Within DFT-HSE06, a (110)-oriented surface of Cu1 In1 Sn2 (P4/mmm) (9.1 Å slab) (remark: doubtful) is found to have a density of electronic states g(E) within roughly 0.2 eV on either side of the Fermi level of 0.342 states/eV per atom.
A neutral Mo_V center (8-fold site) in Ir1 Mo5 V6 (Immm) (24-site supercell) was studied in DFT-r2SCAN, where its average nearest-neighbor outward relaxation at the defect site equals 0.017 angstrom and its maximum host-atom displacement equals 0.032 angstrom.
Within HSEsol, a (10-10)-oriented surface of Cd5 Te6 Zn1 (P31m) (20.4 Å slab) is found to have an EA of 3.9 eV.
A neutral N_i center in Ni11 Si1 Y1 (C2/m) (26-atom host supercell, chemical potentials taken from the elemental phases) was studied in DFT-PBEsol, where its E_f equals -0.2 eV.
Al1 B1 Ga1 N3 (Cc) was studied in DFT-HSE06, where its cell length a equals 8.827 angstrom, its unit-cell edge length b equals 5.109 angstrom and its lattice parameter c equals 5.565 angstrom.
Within r²SCAN+rVV10, Fe substituting for Mn in Mn3Al10 (P63/mmc) (1 in 6) is found to have a ΔE_sub of 0.0 eV.
Al1 Sr1 (P63/mmc) was studied in DFT-r2SCAN, where its V/N equals 37 Å^3/atom.
A Ni_Ir center in Ca1 Ge2 Ir1 Mn1 (I-4m2) (20% Ni doping) was studied in DFT-HSE06, where its density of electronic states g(E) within roughly 0.4 eV on either side of the Fermi level equals 0.320 states/eV per atom, its degree of spin polarisation around EF equals 11.84 %, its total magnetic moment per cell equals 18.01 Bohr magnetons and its maximum site-projected spin moment equals 4.029 Bohr magnetons.
Ga1 Ni2 V1 (P4/mmm) was studied in DFT (LDA), where its density of electronic states g(E) within roughly 0.2 eV on either side of the Fermi level equals 0.950 states/eV per atom and its mean carrier speed at the Fermi energy equals 3.140 10⁵ m/s.
Be1 Te2 Zn1 (Pna21) was studied in MACE-MPA-0+D3(BJ) (machine-learned potential) (remark: without LO-TO splitting), where its maximum zone-center phonon frequency (no LO-TO splitting) equals 495 1/cm.
Within DFT-PBEsol, Cu substituting for Pd in PdAgZn2 (P4/mmm) (1 in 8) is found to have a cell length a of 2.854 angstrom, a lattice parameter c of 7.078 angstrom, an average of the 12 shortest interatomic distances from the doping site of 2.667 angstrom and a relative change in volume per atom of -0.258 %.
Within rev-vdW-DF2, a sheet of 3R-Lu2CCl2 (1 layer thick) is found to have an electron effective mass of 0.30 m0.